First-principles data

Compound	Space group	Functional	Remark	ΔE$_{mix}$ vs. P3m1 In$_2$AsSb and P3m1 In$_2$AsP [meV atom⁻¹]
trigonal In$_6$As$_3$SbP$_2$	P31m	PBEsol0	doubtful: it includes the strain energy of another functional's geometry	-3.054